Calculated properties

When the cleavage of adsorbed CCCC into CCC* and C* at the CsCl-type RuSi(110) surface terminated by Ru and Si atoms is calculated with harmonic transition-state theory on optB88-vdW//rev-vdW-DF2 (remark: the same calculation in rev-vdW-DF2 missed its lab check on barriers; the surface itself rearranges), the log10 of the rate constant of the forward reaction in s⁻¹ at 200 °C is -2.2, the log10 of the rate constant of the forward reaction in s⁻¹ at 300 °C is 0.5, the log10 of the rate constant of the forward reaction in s⁻¹ at 400 °C is 2.4 and the common logarithm of the rate constant of the back reaction in s⁻¹ per site, at 300 °C and unit coverages is 2.7.

We ran ωB97M-V//ωB97X-D3(BJ) on gaseous tBuSH (name: tert-butanethiol) and found that its ionization energy without geometry relaxation is 9.04 eV and its IP_ad is 8.92 eV.

We ran LAK on r²SCAN geometries on a Zn atom (bonded to 5 O; 2.17 Å from the defect) at an O vacancy (charge +2; the missing O was bonded to 3 In and 1 Zn; nearest metals In at 1.8 Å, Zn at 2.2 Å, In at 2.4 Å, In at 2.6 Å and Zn at 3.3 Å) in amorphous InGaZnO4 (cooled at 270 K/ps) (remark: such values missed their lab check; a learned potential made the glass; includes a lasting rearrangement of the glass) and found that its ⁶⁷Zn quadrupole coupling C_Q (eQV_zz/h) is 19.3 MHz.

We ran B2GP-PLYP-D3(BJ)//ωB97X-D3(BJ) on the gas-phase ion-pair process e⁻ + Hf(OH)₄ → Hf(OH)₃⁺ + OH⁻ + e⁻ (remark: not checked against measurements) and found that its 0 K thermochemical threshold energy is 10.34 eV.

We ran r²SCAN+rVV10 on Cl adatom on clean β-Si₃N₄(10-10) (areal density of adsorbates: 0.76 nm⁻²) and found that its surface deformation energy is 0.96 eV, its interaction energy between the deformed adsorbate and the deformed surface is -5.75 eV, its adsorption energy contribution from nonlocal vdW correlation is -0.07 eV, its zero-point vibrational energy difference upon adsorption is 0.04 eV and its maximum harmonic frequency of the adsorbate is 615 cm^-1.

We ran r²SCAN on an O atom (bonded to 2 In and 2 Zn; 3.73 Å from the defect) at an O vacancy (charge +2; the missing O was bonded to 1 In and 3 Zn; nearest metals Zn at 1.8 Å, Zn at 2.4 Å, Zn at 2.5 Å, Zn at 2.9 Å and In at 3.2 Å) in amorphous mixed oxide of indium, gallium and zinc in the atomic proportions 5:1:6 (remark: not checked against measurements; a learned potential made the glass; without the cell's charged background, about 0.2 eV higher per unit of positive charge; with the core hole its sign may differ) and found that its initial-state contribution to the O 1s binding energy shift from the average over O atoms in the defect-free film is -0.21 eV and its initial-state oxygen 1s core-electron binding energy minus that of the same atom without the defect is -0.17 eV.

We ran HSE06 on an In atom (bonded to 5 O at 2.08 to 2.24 Å; 6.5 Å into the amorphous InGaZnO4 from the interface) in a stack of model 2 of an amorphous SiO₂ film on amorphous InGaZnO₄ (remark: one small model of the interface) and found that its ground-state IAO charge of In is 1.17 e.

When a substitutional Ge impurity at the Si site in 4H-SiC (4H polytype, Si(h) site, q = 0, defect concentration 1×10²⁰ cm⁻³) is calculated with r²SCAN + T-matrix and Boltzmann transport (remark: this method missed its lab check), the mean inverse phonon lifetime at 2 THz from the defect mass difference alone is 0.20 ns⁻¹, the mean inverse phonon lifetime at 3 THz from the defect mass difference alone is 1.3 ns⁻¹, the mean inverse phonon lifetime at 4 THz from the defect mass difference alone is 5.7 ns⁻¹, the mean inverse phonon lifetime at 6 THz from the defect mass difference alone is 100 ns⁻¹, the mean inverse phonon lifetime at 8 THz from the defect mass difference alone is 120 ns⁻¹ and the mean inverse phonon lifetime at 12 THz from the defect mass difference alone is 56 ns⁻¹.